First-principles data

NiTm2BaO5 (Immm) by GGA-PBE (remark: 4f moments left out) → maximum magnetic moment on an individual atom 1.38 Bohr magnetons, spontaneous magnetization 0.00 T, energy by which FM order is favored over the best competing order -148 meV per magnetic atom
TaI5 (P-1) by r²SCAN+rVV10 → magnetization M 0.0 μB per atom
Ca2Cl3 (P63mc) by r²SCAN+rVV10 → average volume per atom 24 Å3/atom
W3Nb2Si3 (I4/m) by GGA-PBE → computed band gap 0.0 eV
Mg3SbAs (P3m1) by HSE06 hybrid DFT → computed smallest direct band-gap energy Eg,dir 1.14 eV
Sr3CaMn2O6(OH)2 (P1) by r²SCAN+rVV10 → maximum magnetic moment on an individual atom 3.02 Bohr magnetons, spontaneous magnetization 0.00 T, energy by which FM order is favored over the best competing order -31 meV per magnetic atom
CaLu4Au5 (Cmcm) by r2SCAN meta-GGA → magnetization M 0.0 μB per atom
Mn2As (P4/nmm) by r2SCAN meta-GGA → mass density 6.52 g cm⁻³, cohesive energy of the solid 3.47 eV/atom, DOS(EF) 0.42 per eV per atom